Calculations on SiHCl2 adsorbed on Si-terminated tetragonal WSi2(112) precovered with 14.5 Si per nm² (1.24 nm² cell) with optB88-vdW//rev-vdW-DF2 (remark: the same calculation in rev-vdW-DF2 missed its lab check on clean surfaces; an adsorbed state may be short-lived; the search may have missed a lower arrangement of the layer) yield a formation energy (against HCl(g), SiH4(g) and H2(g)) of -2.79 eV and a change in adsorption energy from the clean surface (positive if weaker) of -0.03 eV.

With DFT (r2SCAN), we obtain for a H–vacancy defect pair (H<sub>i</sub>–V<sub>As</sub>) in aluminium arsenide (AlAs) (charge 0, C2v symmetry, local vibrational mode: the 4th highest of 7, mostly of atoms other than the defect's H, in a phonon gap) (remark: its lab check passed, but had no case like this; the cell may be too small; may depend on the cell's size and k-points) a harmonic wavenumber of 303 cm-1.

Calculations on subsurface interstitial H in stepped Ru(10-15) (H coverage 9.9 atoms/nm² (10 per cell), most weakly bound atom at its most stable site 2.15–4.3 Å below the surface, the rest staying adsorbed) with rev-vdW-DF2 (remark: this method missed its lab check on pure metals) yield an energy relative to H on the surface of 0.77 eV.

With CCSD(T)//ωB97X-D3(BJ), we obtain for the gas-phase dissociative electron attachment e⁻ + GaMe3(NHMe2) → GaMe2(NHMe2)⁻ (as loosely held pieces) + CH3 (remark: not checked against measurements) a thermochemical threshold energy at 0 K of 2.82 eV.

Calculations on the cleavage of AlH(CH<sub>3</sub>)<sub>2</sub>* into Al(CH<sub>3</sub>)<sub>2</sub>* and H* on the (110) face of Al/Ni-terminated NiAl predosed with 2.4 acac per square nanometre (1.64 nm² cell, acac: acetylacetonate) with harmonic transition-state theory on RPBE//rev-vdW-DF2 yield a log10 of the reaction probability per collision from the gas (300 °C, if the layer doesn't block it) of -2.9.

With HSE06 on r2SCAN geometries, we obtain for BP (F-43m) with C on 1.56% of the B sites (6.7×10²⁰ cm⁻³) (periodic array of neutral dopants, at the undoped r2SCAN lattice, no spin-orbit coupling) (remark: this method missed its lab check) a calculated change in the band gap on doping (between the host-like band edges) of -0.085 eV.

With LC-ωPBE-D3(BJ)/SMD//B3LYP-D4, we obtain for the aqueous oxidation of the SiH-Si back bond at a corner site of an H-capped Si10 cluster modelling silicon (111), by H<sub>2</sub>O<sub>2</sub> with HCl (microsolvated by 3 additional waters, 1 M etchant with its components preassociated, oxidation in a single step) (remark: this method missed its lab check; the change with temperature is unreliable) a log10 of the Eyring rate per bond in s⁻¹ (80 °C, 1 mol/L of preassociated etchant) of -10.9.

Calculations on interstitial Cr in 4H-SiC (space group P63mc) (in the lowest form on its migration path) with DFT-PBEsol (remark: the supercell may bias an open shell's anisotropy; not checked against measurements) yield a lowest principal value of the elastic dipole (positive if it expands the crystal) (charge +1, Fermi level at the valence band top) of 1.3 eV, a middle principal value of the elastic dipole (positive if it expands the crystal) (charge +1, Fermi level at the valence band top) of 14.6 eV and a highest principal value of the elastic dipole (positive if it expands the crystal) (charge +1, Fermi level at the valence band top) of 14.6 eV.

With transition-state theory on r2SCAN+rVV10, we obtain for the reaction AsH2* → AsH* + H* (decomposition of an adsorbed fragment; the group's H moves to a surface As atom that is three or more bonds from its site) at two bonded surface atoms (In-AsH2 and As-H) on otherwise clean InAs(110) surface (1.57 nm² simulation cell) (remark: this method missed its lab check on barriers; a higher saddle may lie on the way; the surface rearranged as it relaxed) a log10 of the rate constant of crossing the barrier in s⁻¹ (400 °C) of 3.0, a log10 of the rate constant of crossing the barrier in s⁻¹ (550 °C) of 4.6 and a log10 of the rate constant of crossing the barrier in s⁻¹ (700 °C) of 5.7.

Calculations on Br trapped at a vacancy in Pt (space group Fm-3m) (Br next to 12 Pt, including the vacancy's formation, Br taken from HBr with release of H2) with DFT (r2SCAN) (remark: not checked against measurements; run without spin, though r2SCAN would give the crystal moments) yield a solution energy (without zero-point energy) of 3.39 eV and a solution energy (with zero-point energy) of 3.39 eV.

Calculations on O-vacancy defect near the interface of an amorphous ZrO<sub>2</sub> film on amorphous SiO<sub>2</sub> (distance to interface 2 = 0.3 Å, in a-SiO<sub>2</sub>, nearest neighbors 1 × Si, 2 × Zr) with hybrid DFT (HSE06) (remark: one site in one model; a metastable level; this method missed its lab check) yield a transition level above valence band of amorphous ZrO2 (+1/0) of 3.11 eV, a transition level below conduction band of amorphous ZrO2 (+1/0) of 1.95 eV, a transition level above valence band of amorphous SiO2 (+1/0) of 3.57 eV and a transition level below conduction band of amorphous SiO2 (+1/0) of 3.90 eV.

Calculations on Al on Hf's site next to Sn on Hf's site in monoclinic HfO2 (space group P21/c) (charge 0, spin 1/2, about C1 symmetry, nucleus: Sn with 7 O at 2.03 to 2.37 Å, part of the defect, 2.28 Å from the atom with the most spin) with hybrid DFT (HSE06) (remark: a lower, rearranged state exists; the isotropic part lacks core polarization) yield an isotropic ¹¹⁹Sn hyperfine coupling a of 74.8 MHz and an axial ¹¹⁹Sn hyperfine coupling b (A∥ = a + 2b) of 4.11 MHz.